Calculated properties

Calculations on RbCoO6Cl [P312] with DFT (r2SCAN) yield a ΔH_f of -0.4 eV/atom.

Calculations on NaNbS₂ [P6̄m2] with hybrid DFT (HSE06) yield a bulk modulus B of 85 GPa.